Computed values

r²SCAN + SOC run on YAlTiO5 (Pbam), electrons finished: Seebeck coefficient at 900 K (doping 1e+18 per cm³) = -730 μV/K, Seebeck coefficient at 900 K (doping 1e+19 per cm³) = -532 μV/K, Seebeck coefficient at 900 K (doping 1e+20 per cm³) = -335 μV/K, Seebeck coefficient at 900 K (doping 1e+21 per cm³) = -149 μV/K
r2SCAN meta-GGA run on cubic Tb2O3 finished: strongest infrared line = 276 cm-1, strongest infrared line's intensity = 1705 km/mol, total infrared intensity = 3960 km/mol, highest polar longitudinal frequency = 601 cm-1
r²SCAN + SOC run on trigonal Nb2C (P-3m1, #164) (remark: The undoped crystal's own electrons and holes change the coefficient by 10 μV/K or more up to 10²¹ per cm³ at 300 K, up to 10²¹ at 600 K and up to 10²¹ at 900 K, and the second set's often at heavier doping and lower temperature too. Those values, of which some even have their sign reversed, hang on the overlap, and on giving electrons and holes the same relaxation time. r2SCAN can close a real gap. HSE06 gives these bands no gap) finished: undoped carriers of each sign (300 K) = 1.3e+21 per cm³, undoped carriers of each sign (600 K) = 1.4e+21 per cm³, undoped carriers of each sign (900 K) = 1.7e+21 per cm³
r²SCAN+U run on FeAu3O6 (C2/m) finished: rms displacement along one axis at 0 K (Fe) = 0.039 Å, rms displacement along one axis at 0 K (Au) = 0.028 Å, rms displacement along one axis at 0 K (O) = 0.056 Å